First-principles data

Calculations on the (110) surface of YTaN2O (Pmc21) (6.3 Å film) with optB86b-vdW yield an ionization potential (IP) of 6.2 eV.

Calculations on the neutral tin vacancy in LaAg2Sn2 (I4/mmm) (25-atom supercell, referenced to the pure elements) with r2SCAN meta-GGA yield a formation energy E_f of 1.3 eV.

Calculations on ZnGaSnSb3 (Imm2) with r2SCAN meta-GGA (remark: doubtful: it includes the strain energy of another functional's geometry) yield a formation energy of -0.1 eV per atom.

Calculations on Au substituting for Cu (site 3 of 4) in Pt3Cu4Al (R3m) (6.25% Au) with r2SCAN meta-GGA yield an average DOS within approximately ±0.4 eV of the Fermi level of 0.549 states/eV per atom.

With r2SCAN meta-GGA, we obtain for a UMoC2(100) slab (Pnma) (11.2 Å slab) an average DOS within approximately ±0.2 eV of the Fermi level of 1.113 states/eV per atom.

Calculations on Ba2Ag (P31m) with GGA-PBEsol yield an a of 9.000 Å and a lattice constant c of 5.021 Å.

Calculations on a neutral hafnium-on-cadmium antisite (site 3 of 3) in Cd3Ga2HfO8 (Cm) (28-atom supercell, referenced to the pure elements) with r2SCAN+D3(BJ)-ATM yield a formation energy E_f of -4.1 eV.

With optPBE-vdW, we obtain for Ti2V2Mn (I4/mmm) a calculated band gap of 0.0 eV.

With EAM (force field), we obtain for Ti5CuAl4 (P4/mmm) (remark: without LO-TO splitting) an ω_max(Γ) of 288 1/cm.

With HSE06 hybrid DFT, we obtain for an IrCu(100) slab (C2/m) (10.7 Å slab) (remark: doubtful: it includes the strain energy of another functional's geometry) a surface formation energy of 1.8 J/m^2.

Calculations on a Ca3STe2(11-20) slab (P-3m1) (8.6 Å slab) with BLYP yield an EA of 2.4 eV.

Calculations on a neutral S vacancy (site 1 of 2) in Cd5ZnS2Se4 (Cm) (36-atom cell, from the pure elements) with MACE-MPA-0+D3(BJ) (machine-learned potential) yield a formation energy E_f of 2.8 eV.